First-principles data

As2BTi6 (space group No. 189) was studied in r2SCAN, where its mean Bader basin volume (Ti) equals 11.7 Å³, its mean Bader basin volume (B) equals 16.1 Å³ and its mean Bader basin volume (As) equals 23.2 Å³.
Within r2SCAN, PdTi5Zn2 (space group No. 139) is found to have a field gradient Vzz (Pd) of -3.87 ×10²¹ V/m², a field gradient's asymmetry (Pd) of 0.00, a quadrupole coupling size (Pd) of 61.8 MHz, a highest NQR line (Pd) of 18.6 MHz, a field gradient Vzz (Zn) of -4.93 ×10²¹ V/m² and a field gradient's asymmetry (Zn) of 0.00.
Within r2SCAN, Hf2Pt9Sn (space group No. 123) is found to have a states at the Fermi level per eV per atom of its element (Hf 5d) of 0.021, a states at the Fermi level per eV per atom of its element (Pt 5d) of 0.21, a states at the Fermi level per eV per atom of its element (Sn 5s) of 0.013 and a states at the Fermi level per eV per atom of its element (Sn 5p) of 0.17.
Within r2SCAN, BaLaAu2Sn2 (space group P-3m1) is found to have a states at the Fermi level of 0.44 per eV per atom.
Li5O4Y (space group No. 10) was studied in r2SCAN shifted to the HSE06 gap, where its onset of direct absorption at 1 per μm equals 6.35 eV, its theoretical onset above band gap equals 0.41 eV, its onset of direct absorption at 10 per μm equals 7.09 eV, its direct absorption at 589 nm equals 0.00 per μm and its efficiency of an ideal solar cell 0.5 μm thick by direct absorption equals 0.0 %.
CsKGeSe3 (space group C2/m) was studied in r2SCAN+rVV10 shifted to the HSE06 gap, where its refractive index at long wavelengths equals 2.10, its electronic permittivity equals 4.40, its refractive index at 589 nm equals 2.21, its birefringence at long wavelengths equals 0.127, its birefringence at 589 nm equals 0.147 and its onset of direct absorption at 1 per μm equals 2.71 eV.
The 151Eu Mössbauer parameters of AlEuH6Na (space group No. 216) was studied in r2SCAN, where its isomer shift against EuF3 (Eu) equals -13.4 mm/s and its quadrupole coupling (Eu) equals 0.00 mm/s.
Pd8GaSn2 (space group Immm) was studied in r2SCAN, where its electrons per atom (filled shells, Pd 4d) equals 9.4, its band centre from the Fermi level (filled shells, Pd 4d) equals -2.89 eV, its electrons per atom (filled shells, Ga 4s) equals 1.2, its band centre from the Fermi level (filled shells, Ga 4s) equals -7.03 eV, its electrons per atom (filled shells, Ga 4p) equals 2.1 and its band centre from the Fermi level (filled shells, Ga 4p) equals -3.53 eV.
C2FeLa (space group No. 76) was studied in r2SCAN, where its electrons per atom (filled shells, La 5d) equals 2.0, its band centre from the Fermi level (filled shells, La 5d) equals -3.39 eV, its electrons per atom (filled shells, La 4f) equals 0.2, its band centre from the Fermi level (filled shells, La 4f) equals -2.15 eV, its electrons per atom (filled shells, Fe 3d) equals 6.6 and its band centre from the Fermi level (filled shells, Fe 3d) equals -2.26 eV.
Within r2SCAN, K2Ni2S4Zr (space group No. 2) is found to have an electron mass (along a) of 0.30 m_e, an electron mass (at 6° from the normal to the ab plane) of 0.72 m_e and an electron mass (at 13° from the normal to the ac plane) of 2.5 m_e.
F2HgI2Tl2 (space group No. 12) was studied in r2SCAN+rVV10, where its energy above hull equals 5 meV/atom, its cohesive energy equals 2.66 eV/atom, its density equals 7.70 g/cm³ and its formation energy with spin-orbit coupling equals -1.161 eV/atom.
Ag4CuS2 (space group No. 166) was studied in r2SCAN, where its interband ε2 (0.5 eV) equals 1.2, its interband ε2 (0.75 eV) equals 2.2, its interband ε2 (1 eV) equals 4.8, its interband ε2 (1.25 eV) equals 6.2, its interband ε2 (1.5 eV) equals 6.2 and its interband ε2 (2 eV) equals 7.3.
Ca3MnN3 (space group No. 176) was studied in r2SCAN shifted to the HSE06 gap, where its theoretical onset above band gap equals 0.26 eV, its onset of direct absorption at 10 per μm equals 2.06 eV, its direct absorption at 589 nm equals 11 per μm and its efficiency of an ideal solar cell 0.5 μm thick by direct absorption equals 21.6 %.
Mg2B2O5 (space group P21/c) was studied in r2SCAN, where its electron density of states mass equals 0.49 m_e, its effective density of conduction states at 300 K equals 8.6e+18 per cm³, its distance to the next conduction band equals 0.91 eV, its hole mass equals 19 m_e, its hole density of states mass equals 20 m_e and its effective density of valence states at 300 K equals 2.3e+21 per cm³.
C16H10Cl4O6Zn (space group No. 2) was studied in r2SCAN+rVV10, where its mean electron effective mass equals 7.10 m_e.
GeIn5 (space group No. 65) was studied in r2SCAN, where its permittivity at 633 nm (ε1) equals -40 and its permittivity at 633 nm (ε2) equals 21.
BaCl3Cu (space group No. 14) was studied in r2SCAN+rVV10, where its formation energy equals -2.04 eV/atom.
Within r2SCAN, AuCa4Zn3 (space group No. 25) is found to have a permittivity at 633 nm (ε1) of -11 and a permittivity at 633 nm (ε2) of 7.3.
Se3V2 (space group No. 12) was studied in r2SCAN+rVV10, where its elastic constant (C44) equals 54.0 GPa, its elastic constant (C55) equals 5.0 GPa, its elastic constant (C66) equals 13.2 GPa, its elastic constant (C15) equals 1.3 GPa, its elastic constant (C25) equals 1.6 GPa and its elastic constant (C35) equals -1.5 GPa.
Within r2SCAN+rVV10, Cl2FU (space group No. 63) is found to have a density of 5.59 g/cm³.
LiMnSb (space group No. 129) was studied in r2SCAN, where its bulk over shear modulus equals 1.50, its longitudinal sound speed equals 3.98 km/s, its transverse sound speed equals 2.36 km/s, its mean sound speed equals 2.62 km/s, its Debye temperature equals 276 K and its minimum lattice thermal conductivity equals 0.61 W/(m K).
Ta3Nb4Ru (space group P4/mmm) was studied in r2SCAN, where its interband ε2 (0.5 eV) equals 101, its interband ε2 (0.75 eV) equals 48, its interband ε2 (1 eV) equals 35, its interband ε2 (1.25 eV) equals 36, its interband ε2 (1.5 eV) equals 33 and its interband ε2 (2 eV) equals 23.
Within r2SCAN+rVV10, Sr3CaBr6Cl2 (space group C2/m) is found to have a mean electron effective mass of 0.44 m_e.
CaIn5Pd (space group No. 123) was studied in r2SCAN, where its wavelength (dip in reflectance) equals 460 nm and its reflectance (dip in reflectance) equals 65 %.
Within r2SCAN, Ca4N2Sn3Sr3 (space group No. 65) is found to have a resistivity times mean free path along worst axis of 263 ×10⁻¹⁶ Ω m².
Within r2SCAN, AgS2 (space group No. 9) is found to have a bulk modulus of 33 GPa.
Au2Cu2Zn3 (space group No. 166) was studied in r2SCAN, where its unscreened plasma energy of free electrons equals 8.92 eV, its least unscreened plasma energy over polarisations equals 8.65 eV, its lowest plasmon equals 12.42 eV, its plasmonic quality −ε1/ε2 at 633 nm equals 2.6, its sunlight absorbed by an opaque piece equals 18 % and its daylight through a 10 nm film equals 45 %.
Within r2SCAN+rVV10, RbTiSeS2 (space group P-1) is found to have an electron density of states mass of 3.9 m_e, an effective density of conduction states at 300 K of 2e+20 per cm³, a distance to the next conduction band of 0.14 eV, a hole mass of 1.2 m_e, a hole density of states mass of 3.2 m_e and an effective density of valence states at 300 K of 1.4e+20 per cm³.
Within r2SCAN, Y2AgSe (space group Cmcm) is found to have an electrons per atom (filled shells, Y 4d) of 2.1, a band centre from the Fermi level (filled shells, Y 4d) of -2.55 eV, an electrons per atom (filled shells, Ag 4d) of 9.7, a band centre from the Fermi level (filled shells, Ag 4d) of -5.38 eV, an electrons per atom (filled shells, Se 4p) of 4.6 and a band centre from the Fermi level (filled shells, Se 4p) of -4.90 eV.
Within HSE06, Br6HfPu (space group No. 12) is found to have a theoretical least direct gap of 0.32 eV.
Fe7B3 (space group P63mc) was studied in r2SCAN, where its shear modulus equals 96.0 GPa, its Young's modulus equals 251 GPa, its Poisson ratio equals 0.30, its density equals 7.35 g/cm³, its hydrostatic bulk modulus equals 213 GPa and its universal anisotropy index equals 0.05.
Within r2SCAN, As5Cu6Mg2 (space group No. 139) is found to have a states at the Fermi level per eV per atom of its element (Cu 3d) of 0.13, a states at the Fermi level per eV per atom of its element (As 4s) of 0.040 and a states at the Fermi level per eV per atom of its element (As 4p) of 0.46.